Simulation summary

RPBE gives an isolated Cu adatom on Cu(110) biaxially stretched by 1.5% (remark: the same calculation in r2SCAN+rVV10 missed its lab check on metal adatoms) an adatom adsorption energy E<sub>ads</sub> (gas-phase atom as zero, negative if bound) of -2.775 eV.
RPBE gives an isolated Mo adatom on one Pd layer pseudomorphic with Ru(0001) (remark: the same calculation in r2SCAN+rVV10 missed its lab check on metal adatoms; functionals disagree on its spin; the added element's arrangement is assumed) an adatom adsorption energy E<sub>ads</sub> (gas-phase atom as zero, negative if bound) of -2.348 eV.
r²SCAN+rVV10 predicts that a single Ru adatom on the W(110) surface alloy with 25 at.% Ti in the outermost layer (remark: this method missed its lab check on metal adatoms; the added element's arrangement is assumed) has an adatom adsorption energy E<sub>ads</sub> (gas-phase atom as zero, negative if bound) of -6.785 eV.
RPBE gives one Ir atom adsorbed on (2×1)-O/Mo(110) with 1/2 ML O at 3-fold hollow sites (remark: the same calculation in r2SCAN+rVV10 missed its lab check on metal adatoms; the adatom is metastable, as it's lower once it enters or rearranges the surface) an adatom adsorption energy E<sub>ads</sub> (gas-phase atom as zero, negative if bound) of -4.993 eV.